{"compound": "MgV4GaC2", "space_group": "P-6m2", "method": "PET-OMAD-S (machine-learned potential)", "lowest optical phonon at the zone centre (negative if imaginary) [cm⁻¹]": 87.48}
{"compound": "HfPdCu", "space_group": "P4/mmm", "method": "DFT-PBEsol", "lowest optical phonon at the zone centre (negative if imaginary) [cm⁻¹]": 78.21}
{"compound": "ScRu2Bi", "space_group": "Fm-3m", "method": "PET-MAD-S 1.6 (machine-learned potential)", "lowest optical phonon at the zone centre (negative if imaginary) [cm⁻¹]": 150.7}
{"compound": "TaPt", "space_group": "Pmma", "method": "EAM (force field)", "remark": "doubtful: it relaxed to a cell whose proportions differ from the given one's by over 8%", "lowest optical phonon at the zone centre (negative if imaginary) [cm⁻¹]": -70.63}
{"compound": "Hf₃NbAl₂C₂", "space_group": "P3m1", "method": "DFT-PBEsol", "lowest optical phonon at the zone centre (negative if imaginary) [cm⁻¹]": 59.40}
{"compound": "SrCaZnAs₂", "space_group": "Cmc2₁", "method": "DFT-PBEsol", "lowest optical phonon at the zone centre (negative if imaginary) [cm⁻¹]": 77.46}
{"compound": "HfZr₂Ga₂", "space_group": "P4/mbm", "method": "DFT-PBEsol", "lowest optical phonon at the zone centre (negative if imaginary) [cm⁻¹]": 76.47}
{"compound": "Co₂ZnAl₃", "space_group": "P4/mmm", "method": "SevenNet-0 (machine-learned potential)", "remark": "doubtful: it relaxed to a cell whose proportions differ from the given one's by over 8%", "lowest optical phonon at the zone centre (negative if imaginary) [cm⁻¹]": 45.92}